First-principles data

Formula & Symmetry & System & Functional & Remark & Result \\
\hline
Y$_{2}$RuNi & P4/mmm & Ta-on-Y substitution, 1 in 16 & HSE12s & - & density of states within about 0.4 eV of the Fermi energy 0.399 states/eV per atom \\
In$_{5}$S$_{7}$ & C2/m & Se-on-S substitution (site 3 of 4), 1 in 21 & r2SCAN & - & density of states within about 0.4 eV of the Fermi energy 0.146 states/eV per atom \\
Fe11RuSi2 & Cm & close pair & SevenNet-l3i5 (machine-learned potential) & - & pair binding energy (negative = bound) -0.915 eV \\
CdZn2O3 & I-4m2 & - & HISS & - & computed minimum direct band gap 2.540 eV \\
AuInSn & F-43m & - & LAK & doubtful & density of states within about 0.4 eV of the Fermi energy 0.273 states/eV per atom \\
La$_{6}$In$_{2}$NO & Fm-3m & Ge-on-In substitution, 1 in 8 & PBEsol & - & density of states within about 0.4 eV of the Fermi energy 0.580 states/eV per atom \\
Hf$_{2}$CSn & R3m & neutral Hf vacancy (site 1 of 2), 28-atom cell, from the pure elements & optPBE-vdW & doubtful: it includes the strain energy of another functional's geometry & defect formation enthalpy ΔH$_{f}$ 3.8 eV \\
Sr4Pb4S4Te3Se & R3m & - & MACE-MPA-0 (machine-learned potential) & - & formation energy from the elements -1.2 eV atom⁻¹ \\
Si3CGe2 & Imm2 & neutral C interstitial, 30-atom cell & r2SCAN & - & density of states within about 0.4 eV of the Fermi energy 0.089 states/eV per atom \\
Mg$_{4}$Pd$_{2}$Ag$_{3}$ & P-3m1 & (10-10)-oriented surface, 15.6 Å film & AM05 & - & work function Φ 3.7 eV \\
PbMn$_{2}$Cl$_{6}$ & P-31m & - & r2SCAN & - & total magnetic moment per atom 1.1 μ_B/atom \\
K2Li2RhO4 & C2/m & - & optB88-vdW & - & largest local spin magnetic moment μ$_{spin}$ 0.573 Bohr magnetons \\
Y$_{5}$NiSe$_{4}$ & I4/m & (110)-oriented surface, 12.6 Å film & r2SCAN & - & computed E$_{g}$ 0.0 eV \\
Mg$_{6}$Bi$_{2}$N & Fm-3m & (111)-oriented surface, 20.8 Å film & r2SCAN & - & computed E$_{g}$ 0.0 eV \\
GaIn$_{3}$SbP$_{2}$As & Cm & - & r2SCAN & doubtful: the gap is so narrow that the bands may be crossed or inverted & computed E$_{g}$ 0.1 eV \\
RuIr2Si2 & P-3m1 & (10-11) surface, 11.4 Å film & HSE06 & - & computed E$_{g}$ 0.0 eV \\
Pb$_{5}$S$_{2}$I$_{6}$ & C2/m & 2D sheet, 3 layers & r²SCAN+rVV10 & - & conduction band minimum below the vacuum level 3.9 eV \\
Sr$_{3}$Mn$_{2}$FeO$_{9}$ & P3m1 & neutral Sr vacancy (site 2 of 3), 45-atom cell, from the pure elements & r²SCAN+rVV10 & doubtful: it includes the strain energy of another functional's geometry & defect formation enthalpy ΔH$_{f}$ 9.5 eV \\
anticotunnite dimagnesium silicide & - & (010)-oriented surface, 4.2 Å film & r2SCAN & - & mean distance to the closest neighbouring atom 2.598 Å; slab thickness d between the centres of the outermost atoms 2.276 Å; shortest interatomic distance d$_{min}$ 2.588 Å \\
BaPtSn3 & I4mm & As substituting for Sn (8-fold site), 1 in 15 & r2SCAN & - & density of states within about 0.4 eV of the Fermi energy 0.335 states/eV per atom \\
TaW$_{2}$Mo$_{8}$ & C2/m & - & HISS & - & density of states within about 0.4 eV of the Fermi energy 0.346 states/eV per atom \\
zirconium tritelluride & P2$_{1}$/m & Hf-on-Zr substitution, 1 in 8 & rVV10 & - & substitution energy E$_{sub}$ 0.4 eV \\
TiV$_{5}$ & Cmmm & - & PBEsol & - & density of states within about 0.2 eV of the Fermi energy 1.717 states/eV per atom; shear modulus (VRH average) 33.39 GPa; Young's modulus E in the Hill approximation 94.23 GPa; Hill-averaged Poisson ratio 0.411; polycrystalline longitudinal elastic wave velocity v$_{l}$ 5.968 km/s; polycrystalline shear wave velocity 2.321 km/s \\
YHBrI & P-3m1 & 2D sheet, 3 layers & rVV10 & doubtful & conduction band minimum below the vacuum level 3.0 eV \\